First-principles data

| compound | symmetry | case | theory | remark | result |
|---|---|---|---|---|---|
| a-C:H with 36 at.% H (modeled as C$_{96}$H$_{54}$) | - | one Kr atom, lowest-energy solute site in one amorphous cell, centred 2.65 Å from the nearest atom of the solute-free host, minimum solute–host separation r(Kr–H) = 2.71 Å | PBE0-D3(BJ) on r2SCAN+rVV10 geometries | not checked against measurements; the glass is a bond-switching model | solution energy (from the free gas, negative if bound) -0.25 eV |
| interstitially incorporated Na in amorphous Si$_2$N$_2$O | - | q = +1, midgap Fermi level, mean over the most stable site in each supercell | r2SCAN+rVV10 on r2SCAN geometries | not checked against measurements; a learned potential made the glass; the guest binds to a flaw of the glass in some cells | solution energy (against bulk Na) -1.51 eV; solution energy (against a free Na atom) -2.65 eV |
| fluorosilicate glass (SiOF) with 7% F (modelled as Si36F8O68) | - | one Cl2 molecule, at one cell's lowest site, centred 2.72 Å from the nearest atom of the undisturbed glass, closest contact Cl to O 2.97 Å | r2SCAN on r2SCAN+rVV10 geometries | not checked against measurements; the glass is a bond-switching model | solution energy (from the free gas, negative if bound) -0.11 eV |
| amorphous SiBCN (hydrogen content 8 at.%, cell composition Si$_{28}$B$_{24}$N$_{54}$C$_8$H$_{10}$) | - | one triplet O2 molecule, lowest-energy solute site in one amorphous cell, centred 2.66 Å from the nearest atom of the solute-free host, minimum solute–host separation r(O–H) = 2.27 Å | r2SCAN on r2SCAN+rVV10 geometries | not checked against measurements; the glass is a bond-switching model; the search can miss sites where the gas takes an electron or reacts; another electronic state may be lower; a lower site may be missing | solution energy (from the free gas, negative if bound) -0.13 eV |
| Ti2AlN | P63/mmc | interstitial Co | PBEsol on r2SCAN geometries | not checked against measurements | solution energy (against bulk Co) 1.27 eV |
| low-density SiO$_2$ glass | - | one CO2 molecule, at the minimum-energy site of one simulation cell, centre 3.04 Å from the closest atom of the guest-free glass, closest contact O···O = 2.95 Å | r2SCAN+rVV10 | not checked against measurements; the glass is a bond-switching model | solution energy (from the free gas, negative if bound) -0.43 eV; zero-point correction to the solution energy 0.02 eV |
| an extra Ni atom in organosilicate glass (SiCOH) with two methyl groups to three Si | - | charge +1, Fermi level at mid-gap, mean over cells' lowest sites | PBEsol on r2SCAN geometries | not checked against measurements; the glass is a bond-switching model | solution energy (against bulk Ni) 3.14 eV; solution energy (against a free Ni atom) -2.32 eV |
| interstitially incorporated Cd in amorphous Al$_2$O$_3$ | - | in the 0 charge state, mean over the most stable site of each cell | r2SCAN+rVV10 on r2SCAN geometries | not checked against measurements; a learned potential made the glass | solution energy (against bulk Cd) 1.90 eV; solution energy (against a free Cd atom) 0.57 eV |
| interstitially incorporated Al in amorphous TeO$_2$ | - | q = +3, midgap Fermi level, mean over the most stable site in each supercell | PBEsol on r2SCAN geometries | not checked against measurements; a learned potential made the glass | solution energy (against bulk Al) -5.07 eV; solution energy (against a free Al atom) -8.88 eV |
| IrAl | Pm-3m | N trapped at a vacancy of Al, N next to 3 Al and 2 Ir, including the vacancy's formation, N taken from NH3 with release of H2, removed Al referred to the pure element | RPBE on rescaled r2SCAN geometries | not checked against measurements; the real crystal is probably full of vacancies, unlike this ideal one | solution energy (without zero-point energy) 5.33 eV; solution energy (with zero-point energy from r2SCAN) 4.94 eV |
| extra Bi atom in organosilicate glass (SiCOH), CH$_2$ bridge fraction 25% | - | q = +1, midgap Fermi level, mean over the most stable site in each supercell | DFT (r2SCAN) | not checked against measurements; the glass is a bond-switching model | solution energy (against bulk Bi) 3.07 eV; solution energy (against a free Bi atom) 0.79 eV |
| hafnium (Hf) | P6$_3$/mmc | H–vacancy complex, H coordination: 3 Hf, incl. E$_f$(vacancy), H source: H$_2$ gas | RPBE on rescaled r2SCAN geometries | not checked against measurements | solution energy (without zero-point energy) 1.61 eV; solution energy (with zero-point energy from r2SCAN) 1.68 eV |